Computed values

r2SCAN meta-GGA gives VRu2Zn in Fm-3m an absorption of a small sphere in water (400 to 700 nm) of 5.3 μm²/μm³ and an absorption of a small sphere in water (700 to 1350 nm) of 2.0 μm²/μm³.

r2SCAN meta-GGA gives Sc6Si2PSe3 in C2/m an absorption of a small sphere in water (400 to 700 nm) of 17 μm²/μm³ and an absorption of a small sphere in water (700 to 1350 nm) of 5.8 μm²/μm³.

r2SCAN meta-GGA predicts that EuPaP2 in R-3m has an absorption of a small sphere in water (400 to 700 nm) of 12 μm²/μm³ and an absorption of a small sphere in water (700 to 1350 nm) of 8.8 μm²/μm³.

r2SCAN+rVV10 predicts that Y5Pd2Te2 in Cmce has an absorption of a small sphere in water (400 to 700 nm) of 19 μm²/μm³ and an absorption of a small sphere in water (700 to 1350 nm) of 8.0 μm²/μm³.

r2SCAN meta-GGA gives AgSn5 in Cmmm an absorption of a small sphere in water (400 to 700 nm) of 5.9 μm²/μm³ and an absorption of a small sphere in water (700 to 1350 nm) of 1.7 μm²/μm³.

r2SCAN meta-GGA gives BaRh3Si6 in Cmcm an absorption of a small sphere in water (400 to 700 nm) of 12 μm²/μm³ and an absorption of a small sphere in water (700 to 1350 nm) of 5.0 μm²/μm³.

r2SCAN meta-GGA gives Sc2GaC in P63/mmc an absorption of a small sphere in water (400 to 700 nm) of 23 μm²/μm³ and an absorption of a small sphere in water (700 to 1350 nm) of 5.6 μm²/μm³.

r2SCAN meta-GGA gives Sc6P5 in C2/m an absorption of a small sphere in water (400 to 700 nm) of 13 μm²/μm³ and an absorption of a small sphere in water (700 to 1350 nm) of 6.2 μm²/μm³.